monoclinic Co2 Nb1 Pd1 Si4 [Pm, #6], pressure: 8 GPa by PBEsol => electronic DOS in a window of about ±0.2 eV centered on the Fermi energy 0.450 states/eV per atom
trigonal Ge1 Si2 [P-3m1, #164], -2% (0001) biaxial strain by GW (G₀W₀@PBE) => theoretical direct gap E_g,dir 2.052 eV
monoclinic Hf2 Si3 Ti2 V1 [Pm, #6], -1.5% (010) biaxial strain by PET-OMat-S (machine-learned potential) => average volume per atom 16.3 Å3/atom
AlB5N3P3 [Amm2], at 1.5 GPa by WC => theoretical band gap 0.00 eV
YPt2SnP [P4/nmm] by PBEsol => average volume per atom 19.2 Å3/atom
orthorhombic C1 Co2 Fe2 Tm1 [Cmm2, #35] by PBE => formation energy per atom -0.18 eV/atom
rhombohedral ordered In0.5Ga0.5N [R3m, #160], uniaxially strained by +1% along [0001], zero transverse strain by PBEsol => average nearest-neighbor distance ⟨d_NN⟩ 2.000 angstrom, smallest first-neighbour distance of indium 2.113 angstrom, longest In bond length in the first coordination shell 2.180 angstrom
monoclinic Ni1 S2 Se2 Ti2 [Cm, #8], -2% [100] uniaxial strain by PBE => electronic DOS in a window of about ±0.2 eV centered on the Fermi energy 0.382 states/eV per atom